Simulation summary

crystal  space group  case  method  remark  mean electron effective mass [electron masses]
monoclinic Ba₂Ga₂O₅  C2/m, No. 12  -  WC  -  0.33
tetragonal Ca₇PbO₄Po₄  I4̄2m, No. 121  -  DFT (PBEsol)  -  0.36
monoclinic Li₂CdSiTe₂Se₂  C2, No. 5  -  rev-vdW-DF2  -  0.17
monoclinic CsPdBr₃  C2/c, No. 15  -  DFT (r2SCAN)  -  0.86
monoclinic Mg₂Zn₂SiGeO₈  Cm, No. 8  -  DFT (PBEsol)  -  0.33
tetragonal Zn₂SnSiAs₄  I4̄2m, No. 121  -  HISS  doubtful  0.16
orthorhombic Cs₂AgAs  Cmcm, No. 63  -  vdW-DF2  -  0.24
orthorhombic K₂AgAuC₄  Pmmm, No. 47  -  hybrid DFT (HSE06)  -  0.42
rhombohedral CaGa₂SnO₆  R3̄, No. 148  -  DFT (r2SCAN)  -  0.36
orthorhombic elemental sulfur (S)  C222₁, No. 20  -  r²SCAN+D3(BJ)  doubtful: it relaxed to a cell whose proportions differ from the given one's by over 8%  0.64
monoclinic CuAl₂Se₃I  Cm, No. 8  -  rev-vdW-DF2  -  0.17
monoclinic Li₂HgSnS₃Te  Cm, No. 8  -  hybrid DFT (HSE06)  -  0.20
ZrTiNi2InSb  Fdd2  -  DFT (PBEsol)  doubtful  0.58
monoclinic ZnSnGeO₅  C2/c, No. 15  -  DFT (r2SCAN)  -  0.28
orthorhombic SrThBr₆  Pmma, No. 51  isolated sheet, number of layers: 2  HSE06+D3(BJ)  -  1.46
trigonal Al₃GaS₄F₄  P3m1, No. 156  -  PBEsol+D3(BJ)  -  0.35
monoclinic MgZnS₂  Cm, No. 8  -  hybrid DFT (HSE06)  -  0.23
trigonal BaTiAsPO₈  P3, No. 143  -  DFT (r2SCAN)  doubtful  4.22
triclinic ZnBi₂F₁₂  P1̄, No. 2  -  rVV10  -  0.74
FrAsH  C2/m  -  OFR2  -  0.34
monoclinic HfSSe  C2/m, No. 12  isolated sheet, number of layers: 3  DFT (r2SCAN)  -  0.38
Mg2Ga4SnGeN8  Amm2  -  DFT (PBEsol)  -  0.14
monoclinic ZnCdHgS₃  Cc, No. 9  -  DFT (r2SCAN)  -  0.13
rhombohedral CaS₂C₂O₆F₆  R3̄, No. 148  isolated sheet, 1 monolayer  DFT (LDA)  -  0.73